DFT results

r2SCAN run on amorphous Si59Y41 oxynitride with 29% N (remark: a learned potential made the glass) finished: computed band gap E_g including band-tail states = 3.437 eV
r2SCAN run on amorphous Si0.5Al0.24Sc0.17Y0.09OxNy (N/(N+O) = 0.29) (remark: a learned potential made the glass) finished: computed band gap E_g including band-tail states = 3.403 eV
HSE06 run on amorphous MgO-SiO2-Al2O3 (31.2 mol% SiO2 and 7.5 mol% Al2O3, balance MgO) (remark: a learned potential made the glass) finished: computed band gap E_g including band-tail states = 5.127 eV
HSE06 run on amorphous Y2O3/Ta2O5-doped SiO2 (16.7 mol% Y2O3 and 6.8 mol% Ta2O5) (remark: a learned potential made the glass) finished: computed band gap E_g including band-tail states = 5.312 eV
HSE06 run on amorphous SiO2-Al2O3-Ta2O5 (13.2 mol% Al2O3 and 12.6 mol% Ta2O5, balance SiO2) (remark: a learned potential made the glass) finished: computed band gap E_g including band-tail states = 4.791 eV
HSE06 run on amorphous Si58Al23Mg19 oxide (remark: a learned potential made the glass) finished: computed band gap E_g including band-tail states = 5.769 eV
r2SCAN run on amorphous SiO2-MgO-La2O3 (20.8 mol% MgO and 9.3 mol% La2O3, balance SiO2) (remark: a learned potential made the glass) finished: computed band gap E_g including band-tail states = 4.539 eV
HSE06 run on amorphous SiO2-La2O3-MgO (23.8 mol% MgO and 19 mol% La2O3, balance SiO2) (remark: a learned potential made the glass) finished: computed band gap E_g including band-tail states = 5.625 eV
HSE06 run on amorphous Si0.4Y0.4La0.2OxNy (N/(N+O) = 0.19) (remark: a learned potential made the glass) finished: computed band gap E_g including band-tail states = 4.384 eV
HSE06 run on amorphous Si0.5La0.4Y0.1OxNy (N/(N+O) = 0.21) (remark: a learned potential made the glass) finished: computed band gap E_g including band-tail states = 4.756 eV
r2SCAN run on amorphous SiO2-SrO (36 mol% SrO, balance SiO2) (remark: a learned potential made the glass) finished: computed band gap E_g including band-tail states = 4.214 eV
HSE06 run on amorphous Si0.55Y0.45OxNy (N/(N+O) = 0.12) (remark: a learned potential made the glass) finished: computed band gap E_g including band-tail states = 5.069 eV
HSE06 run on amorphous Si85Sc15 oxide (remark: a learned potential made the glass) finished: computed band gap E_g including band-tail states = 5.877 eV
HSE06 run on amorphous MgO-Al2O3-SiO2-TiO2 (17.3 mol% SiO2, 15.6 mol% Al2O3 and 11.6 mol% TiO2, balance MgO) (remark: a learned potential made the glass) finished: computed band gap E_g including band-tail states = 4.896 eV
HSE06 run on amorphous MgAl2O4 (remark: a learned potential made the glass) finished: computed E_g including band tails = 5.17 eV
HSE06 run on amorphous SiO2-MgO-TiO2 (31 mol% MgO and 7 mol% TiO2, balance SiO2) (remark: a learned potential made the glass) finished: computed band gap E_g including band-tail states = 4.706 eV
HSE06 run on amorphous Al70Ta24Si6 oxide (remark: a learned potential made the glass) finished: computed band gap E_g including band-tail states = 5.084 eV
HSE06 run on amorphous Si0.64Sc0.27Sr0.09OxNy (N/(N+O) = 0.32) (remark: a learned potential made the glass) finished: computed band gap E_g including band-tail states = 4.414 eV
HSE06 run on amorphous Hf0.1667Si0.1667O0.6667 (remark: a learned potential made the glass) finished: computed E_g including band tails = 5.94 eV
r2SCAN run on amorphous Si65Sc25Ta10 oxide (remark: a learned potential made the glass) finished: computed band gap E_g including band-tail states = 4.007 eV
HSE06 run on amorphous La0.61Si0.39OxNy (N/(N+O) = 0.27) (remark: a learned potential made the glass) finished: computed band gap E_g including band-tail states = 3.932 eV
HSE06 run on amorphous Si65Sr35 oxide (remark: a learned potential made the glass) finished: computed band gap E_g including band-tail states = 5.370 eV
HSE06 run on amorphous Si0.79Al0.12Ti0.09OxNy (N/(N+O) = 0.37) (remark: a learned potential made the glass) finished: computed band gap E_g including band-tail states = 2.822 eV
HSE06 run on amorphous Si0.68La0.21Al0.11OxNy (N/(N+O) = 0.33) (remark: a learned potential made the glass) finished: computed band gap E_g including band-tail states = 4.419 eV